Simulation summary

Within HSE12s, orthorhombic Sc₂ZrN₃ (#71) (-1.5% strain applied along the [010] axis) (remark: without LO-TO splitting) is found to have a highest Γ-point phonon frequency of 568 cm^-1. Within PBEsol+SOC, LaMnBiO6 (P312) (remark: not the ground state) is found to have a net magnetization of 0.33 μB per atom. hexagonal NdHI₂ (#194) (under +2.25% shear between [11-20] and [0001]) was studied in LDA, where its highest spin moment of any atom equals 3.123 μ_B. monoclinic V₃CoIr₂ (#12) was studied in MACE-MPA-0 (machine-learned potential), where its Debye temperature (elastic) equals 393.8 K. orthorhombic Ge₂Sn₄SiC (#38) (-1.6% strain applied along the [100] axis) was studied in r2SCAN, where its calculated electronic band gap equals 0.00 eV. tetragonal CaPt₂P₄ (#139) was studied in PBEsol, where its cell volume per atom equals 18.6 Å3/atom. MgCdZn2O4 (P-42m) was studied in r²SCAN+D4, where its reciprocal of the direction-averaged inverse hole effective mass equals 0.659 m₀. Within PET-OMat-S+D3(BJ) (machine-learned potential), rhombohedral ZnSiN₂ (#166) is found to have a G_VRH of 94.19 GPa, a polycrystalline Young's modulus (Hill) of 252.0 GPa, a C11 of 513.7 GPa, a C12 of 145.2 GPa, a C13 of 132.7 GPa and a C33 of 480.1 GPa. tetragonal HfCuAl₂ (#123) was studied in HSE06, where its bulk elastic modulus equals 117 GPa. hexagonal Sc₃Y₂GaN₆ (#187) was studied in r²SCAN+D3(BJ), where its me* equals 0.54 m₀. Co3NiCu8 (P-3m1) was studied in PBEsol, where its lowest optical-branch frequency at the BZ center (negative for an imaginary mode) equals 108.2 cm^-1. In the lab, unstrained NiAl3 (ε, Pnma) shows a density of 3.95 g/cm³. NiAl3 (C2/m) (-1% uniaxial strain along [100]) was studied in r2SCAN, where its a-axis length equals 8.799 Å, its lattice parameter b equals 2.787 Å, its lattice parameter c equals 4.610 Å, its volumetric mass density equals 4.192 g cm⁻³, its average nearest-neighbour interatomic distance equals 2.567 Å and its min. Al–1NN distance equals 2.552 Å. orthorhombic NOF (#19) (pressurized to 4.5 GPa) was studied in evGW@r²SCAN (remark: doubtful: the cells may differ in a second way, such as a distortion that only some of them made, so their differences needn't come from the stated change), where its calculated lowest direct bandgap equals 6.787 eV. Within PBEsol, rhombohedral BaIrF₆ (#166) (-0.75% biaxial strain parallel to (11-20)) is found to have a net magnetization of 0.12 μB per atom. In7PAs6 (R3m) (at 2 GPa) was studied in r2SCAN, where its lowest optical-branch frequency at the BZ center (negative for an imaginary mode) equals 25.64 cm^-1. orthorhombic Co₃Al₂Ge₂ (#71) (+1% biaxial strain parallel to (100)) was studied in PBEsol, where its cell volume per atom equals 12.8 Å3/atom. Within r2SCAN, Lu5TlWO12 (P1) (remark: doubtful) is found to have a reciprocal of the direction-averaged inverse hole effective mass of 1.688 m₀. Within r²SCAN+D3(BJ), tetragonal Rb₂WOCl₅ (#107) (+0.75% strain applied along the [001] axis) is found to have a DOS within ~0.2 eV of EF of 0.420 states/eV per atom, an energy relative to the unstrained structure of 0.063 meV atom⁻¹ and an axial stress under uniaxial loading (tensile positive) of 0.136 GPa. Within PBEsol, trigonal ScAgS₂ (#156) is found to have a C13 of 65.08 GPa, a C33 of 126.6 GPa, a C44 of 13.82 GPa, a Poisson's ratio (Hill) of 0.376, a longitudinal sound velocity vl (polycrystalline) of 4.926 km/s and a shear sound speed (polycrystalline) of 2.195 km/s. monoclinic PbCdSn₂Te₄ (#10) (-1.6% strain applied along the [001] axis) was studied in r2SCAN, where its cell volume per atom equals 31.7 Å3/atom. AlCd (P-3m1) (4 + 4 superlattice) was studied in r2SCAN, where its DOS within ~0.4 eV of EF equals 0.354 states/eV per atom. cristobalite-type AlPO₄ (#82) was studied in PBEsol (remark: without LO-TO splitting), where its highest Γ-point phonon frequency equals 1093 cm^-1. TiNiCuAl (F-43m) was studied in optB86b-vdW, where its lowest optical-branch frequency at the BZ center (negative for an imaginary mode) equals 134.4 cm^-1. CdTlAsSe (R3m) was studied in RPA@r²SCAN, where its E_form equals -0.25 eV atom⁻¹.